At the rev-vdW-DF2 level, Ni(CH3N(CH3)CH2CHN(CH3)CH3)* → Ni* + CH3N(CH3)CH2CHN(CH3)CH3* on NiAl(110) (mixed Al/Ni termination) (remark: the saddle has no imaginary mode on a rigid slab; DFT didn't follow the whole path) shows a d(Ni–N) at the transition state for the bond being cleaved of 2.94 angstrom, a net Bader charge of the adsorbate at the transition state of -1.26 e and a zero-point vibrational energy correction to the forward reaction barrier of -0.06 eV. According to rev-vdW-DF2, the reaction Ni(iPr-amd)2* + H* → Ni(iPr-amd)* + HiPr-amd* on Ni/Si-terminated NiSi(111) precovered with 2.6 H per nm² (1.54 nm² cell, HiPr-amd: N,N'-diisopropylacetamidine, iPr-amd: N,N'-diisopropylacetamidinate) (remark: a lower path may have been missed) has a d(Ni–N) at the transition state for the bond being cleaved of 2.29 angstrom, a d(N–H) at the transition state for the incipient bond of 1.79 angstrom, a magnitude of the TS imaginary frequency with the slab atoms held fixed of 77 1/cm and a net Bader charge of the adsorbate at the transition state of -1.42 e. At the rev-vdW-DF2 level, the reaction Ni(CH3NC(CH3)NCH2)(Me-amd)* → Ni(Me-amd)* + CH3NC(CH3)NCH2* on Ni-terminated δ-Ni2Si(100) (axes b < a < c) (Me-amd: N,N'-dimethylacetamidinate) shows a d(Ni–N) at the transition state for the bond being cleaved of 2.52 angstrom, a magnitude of the TS imaginary frequency with the slab atoms held fixed of 65 1/cm, a net Bader charge of the adsorbate at the transition state of -0.59 e and a zero-point vibrational energy correction to the forward reaction barrier of -0.02 eV.